{"compound": "Au3Si", "space_group": "Pm-3m", "method": "GGA-PBEsol", "formation energy [eV per atom]": 0.14}
{"compound": "ReMoSe4", "space_group": "Cmm2", "method": "r²SCAN", "density of states within about 0.2 eV of the Fermi level [states/eV per atom]": 0.459}
{"compound": "C2H12B2N2", "space_group": "P21/c", "method": "SCAN", "remark": "doubtful", "mean electron effective mass [electron masses]": 1.25}
{"compound": "americium oxybromide", "system": "freestanding sheet", "method": "r²SCAN", "net magnetic moment [μB per atom]": 2.00}